Within r2SCAN meta-GGA, NiAuSn2 (Pmmn) is found to have a lattice parameter a of 3.920 Å, a unit cell dimension b of 4.516 Å, a lattice constant c of 9.027 Å, a density of 10.25 g cm⁻³, an average nearest-neighbor distance of 2.637 Å and a minimum interatomic distance of 2.592 Å. A neutral vacancy on the O sublattice (site 1 of 4) in HfTiGe2O8 (Imm2) (supercell of 24 atoms) was studied in HSE06 hybrid DFT, where its calculated widest gap in the density of states around EF equals 1.326 eV and its calculated HOMO-LUMO gap equals 1.326 eV. Within HISS, the (001) surface of LiCrGe2O6 (C2/c) (10.2 Å film) is found to have a maximum atom-resolved spin moment of 2.548 μB. Cd2Hg2ZnSe5 (I-4m2) was studied in PET-MAD-S 1.6 (machine-learned potential), where its enthalpy of formation equals -0.57 eV atom⁻¹. Within r2SCAN meta-GGA, the (100) surface of SrCo2Ga2 (I4/mmm) (6.2 Å film) is found to have a DOS within ~0.2 eV of EF of 0.440 states/eV per atom and a maximum atom-resolved spin moment of 1.670 μB. A (010) slab of Ag3TeSe4 (Pmn2_1) (14.5 Å slab) was studied in DFT (PBEsol), where its surface energy σ equals 0.09 J/m^2. Within OFR2, a neutral vacancy on the Ga sublattice (site 4 of 4) in Ga4Al3AsSb6 (P1) (42-atom supercell, elemental reference states) (remark: doubtful: it includes the strain energy of another functional's geometry) is found to have a formation energy of 2.47 eV. A neutral In antisite on the Ag site (site 3 of 4) in Ag9ZnIn2 (P4/mmm) (24-atom supercell, elemental reference states) was studied in PET-OMat-S (machine-learned potential), where its formation energy equals 0.40 eV. A neutral I antisite on the Au site in Ba2AuO2I (R-3m) (24-atom supercell, elemental reference states) was studied in HSE06 hybrid DFT (remark: doubtful: it includes the strain energy of another functional's geometry), where its formation energy equals -0.27 eV. RbZnInAs2 (C2/m) was studied in r2SCAN meta-GGA, where its reciprocal of the direction-averaged inverse hole effective mass equals 0.612 m_e. Within DFT (PBEsol), Ca5Ag (P4/mmm) is found to have a wavenumber of the lowest-lying optical phonon at the Brillouin zone centre (negative if imaginary) of 54.25 cm^-1. A neutral Ir-on-Si antisite in Ir3NiSi2 (P-4m2) (24-atom cell) was studied in r2SCAN+rVV10, where its DOS within ~0.4 eV of EF equals 0.600 states/eV per atom. Within DFT-LDA, strontium stannate (R-3c) is found to have an enthalpy of formation of -2.62 eV atom⁻¹. Within r2SCAN meta-GGA, a (100) slab of Pt2NiZn (I4/mmm) (5.8 Å slab) is found to have a net magnetization of 0.36 Bohr magnetons per atom. AuGa2Se4 (P-42m) was studied in HSE06 hybrid DFT, where its DOS within ~0.4 eV of EF equals 0.385 states/eV per atom. Within r2SCAN meta-GGA, a (110) slab of RhPdAgIn (F-43m) (4.5 Å slab) is found to have a DOS within ~0.2 eV of EF of 0.539 states/eV per atom.